## CoRuBe8AlSi (R3m)
r2SCAN with the gap of HSE06, with independent particles results
film's extinction coefficient k at 365 nm: 2.19
film's refractive index n at 365 nm: 3.90

## Ag6Sn3Ge4Si3P12 (R3)
r2SCAN with the gap of HSE06, with independent particles results
film's extinction coefficient k at 365 nm: 2.50
film's refractive index n at 365 nm: 3.99

## LaAg2O4 (C2/c)
r2SCAN with the gap of HSE06, with independent particles results
film's extinction coefficient k at 365 nm: 0.72
film's refractive index n at 365 nm: 3.28

## LuB12 (Fm-3m)
r2SCAN, with independent particles results
film's extinction coefficient k at 365 nm: 1.62
film's refractive index n at 365 nm: 3.00

## TaGeAs (C2/m)
r2SCAN, with independent particles results
film's extinction coefficient k at 365 nm: 2.33
film's refractive index n at 365 nm: 3.51

## Mg4SiAs (Cmmm)
r2SCAN, with independent particles results
film's extinction coefficient k at 365 nm: 2.47
film's refractive index n at 365 nm: 3.07

## HfZrRu2Te2 (P-4m2)
r2SCAN with the gap of HSE06, with independent particles results
film's extinction coefficient k at 365 nm: 2.55
film's refractive index n at 365 nm: 4.56

## Zr2CoNiGeSb (R3m)
r2SCAN with the gap of HSE06, with independent particles results
film's extinction coefficient k at 365 nm: 2.78
film's refractive index n at 365 nm: 4.39

## MgTaVPt3Ge3 (Cm)
r2SCAN with the gap of HSE06, with independent particles results
film's extinction coefficient k at 365 nm: 2.74
film's refractive index n at 365 nm: 3.76

## Mn4Si7 (P-4c2)
r2SCAN with the gap of HSE06, with independent particles results
film's extinction coefficient k at 365 nm: 1.40
film's refractive index n at 365 nm: 3.84

## HfZrC (C2/m)
r2SCAN, with independent particles results
film's extinction coefficient k at 365 nm: 1.73
film's refractive index n at 365 nm: 2.62

## Ta8WRe3Au12 (P4mm)
r2SCAN, with independent particles results
film's extinction coefficient k at 365 nm: 3.20
film's refractive index n at 365 nm: 3.39